DFT results

compound & symmetry & theory & result \\
\hline
orthorhombic Mg$_{14}$GaSb & Amm2 & DFT (r2SCAN) & mean Bader atomic volume of magnesium 15.6 Å^3; mean Bader atomic volume of gallium 37.4 Å^3; mean Bader atomic volume of antimony 46.7 Å^3 \\
monoclinic Ba$_2$Au$_6$ZnSn & C2/m & DFT (r2SCAN) & mean Bader atomic volume of barium 28.4 Å^3; mean Bader atomic volume of gold 27.6 Å^3; mean Bader atomic volume of zinc 13.8 Å^3; mean Bader atomic volume of tin 22.7 Å^3 \\
Zr2Si2TeS & P4mm & DFT (r2SCAN) & mean Bader atomic volume of zirconium 13.9 Å^3; mean Bader atomic volume of silicon 18.1 Å^3; mean Bader atomic volume of tellurium 31.6 Å^3; mean Bader atomic volume of sulfur 24.0 Å^3 \\
LaAu5Ge2 & Immm & DFT (r2SCAN) & mean Bader atomic volume of lanthanum 22.7 Å^3; mean Bader atomic volume of gold 21.6 Å^3; mean Bader atomic volume of germanium 15.9 Å^3 \\
cubic CaLa$_3$Rh & Pm$\bar{3}$m & DFT (r2SCAN) & mean Bader atomic volume of calcium 29.5 Å^3; mean Bader atomic volume of lanthanum 40.8 Å^3; mean Bader atomic volume of rhodium 34.6 Å^3 \\
orthorhombic CuNi$_2$Se$_4$ & Cmmm & DFT (r2SCAN) & mean Bader atomic volume of copper 14.3 Å^3; mean Bader atomic volume of nickel 10.6 Å^3; mean Bader atomic volume of selenium 22.9 Å^3 \\
tetragonal CuAu$_4$Zn$_3$ & I4/mmm & DFT (r2SCAN) & mean Bader atomic volume of copper 11.3 Å^3; mean Bader atomic volume of gold 19.5 Å^3; mean Bader atomic volume of zinc 11.1 Å^3 \\
tetragonal Zr$_{12}$TiAl$_3$ & P4/mmm & DFT (r2SCAN) & mean Bader atomic volume of zirconium 20.7 Å^3; mean Bader atomic volume of titanium 18.2 Å^3; mean Bader atomic volume of aluminum 24.7 Å^3 \\
Rh5CuAl4 & P4/mmm & DFT (r2SCAN) & mean Bader atomic volume of rhodium 20.1 Å^3; mean Bader atomic volume of copper 10.7 Å^3; mean Bader atomic volume of aluminum 4.9 Å^3 \\
rhombohedral Sc$_3$TiCo$_8$ & R3m & DFT (r2SCAN) & mean Bader atomic volume of scandium 10.5 Å^3; mean Bader atomic volume of titanium 11.1 Å^3; mean Bader atomic volume of cobalt 14.7 Å^3 \\
monoclinic BaVO$_2$(PO$_4$) & P2$_1$/c & DFT (r2SCAN) & mean Bader atomic volume of barium 24.6 Å^3; mean Bader atomic volume of vanadium 6.5 Å^3; mean Bader atomic volume of phosphorus 2.8 Å^3; mean Bader atomic volume of oxygen 15.1 Å^3 \\
triclinic C$_9$H$_{11}$BO$_4$ & P$\bar{1}$ & r2SCAN+rVV10 & mean Bader atomic volume of carbon 9.4 Å^3; mean Bader atomic volume of hydrogen 5.8 Å^3; mean Bader atomic volume of boron 2.2 Å^3; mean Bader atomic volume of oxygen 15.5 Å^3 \\
monoclinic BaAgCuF$_6$ & C2 & r2SCAN+U & mean Bader atomic volume of silver 15.6 Å^3; mean Bader atomic volume of barium 25.7 Å^3; mean Bader atomic volume of copper 9.2 Å^3; mean Bader atomic volume of fluorine 15.4 Å^3 \\
hexagonal Sc$_3$IrGa$_3$Sn$_2$ & P$\bar{6}$2m & DFT (r2SCAN) & mean Bader atomic volume of scandium 12.2 Å^3; mean Bader atomic volume of iridium 24.9 Å^3; mean Bader atomic volume of gallium 17.2 Å^3; mean Bader atomic volume of tin 31.3 Å^3 \\
orthorhombic Sr$_2$ScInS$_5$ & Cmc2$_1$ & DFT (r2SCAN) & mean Bader atomic volume of strontium 18.8 Å^3; mean Bader atomic volume of scandium 10.5 Å^3; mean Bader atomic volume of indium 17.2 Å^3; mean Bader atomic volume of sulfur 29.6 Å^3 \\
triclinic C$_{16}$H$_{28}$CuN$_2$O$_{10}$S$_4$ & P$\bar{1}$ & r2SCAN+rVV10 & mean Bader atomic volume of nitrogen 10.2 Å^3; mean Bader atomic volume of hydrogen 4.6 Å^3; mean Bader atomic volume of copper 13.6 Å^3; mean Bader atomic volume of carbon 7.2 Å^3; mean Bader atomic volume of oxygen 17.4 Å^3; mean Bader atomic volume of sulfur 27.9 Å^3 \\